DFT results

crystal, system, theory, remark, harmonic wavenumber [cm-1]
α-cristobalite SiO2(101) with a single-silanol density of 4.9 nm⁻², "band of the umbrella of CH3 bonded to C (one mode per cell) at the reacting site after the step O-SiMe3* + ZnEt2 → O-ZnEt* + SiMe3Et (earlier: SiMe3(NMe2) binds at O-H and loses NMe2 as HNMe2), supercell cross-section 1.6 nm²", r2SCAN+rVV10, such values missed their lab check in r2SCAN+rVV10; the product may have lower forms, 1405
bare Ru(0001) surface, "band of the rock of CH3 bonded to N (mixed with the antisymmetric N-C stretch of CH3 bonded to N; the 3rd highest in wavenumber of 4 such; one mode per cell) at the reacting site after the step Hf(NMe2)4 → Hf(NMe2)3* + NMe2*, supercell cross-section 1.0 nm²", DFT-PBEsol, such values missed their lab check in r2SCAN+rVV10; the product may have lower forms, 1005